Calculated properties

Calculations on the added Zr atom (originally bonded to 6 F) carrying 3 OiPr (the surface has 3 F fewer) on β-ZrF4(100) bearing one additional ZrF4 unit (1.54 nm² surface cell) with r2SCAN+rVV10 yield a Bader charge of the Zr atom of 2.69 e, a Q_Bader(ligands, total) of -1.71 e, an outward displacement of the Zr atom of 0.04 angstrom, a shortest Zr–surface bond length of 2.13 angstrom and a remaining back-bond count of the Zr atom to the surface of 3.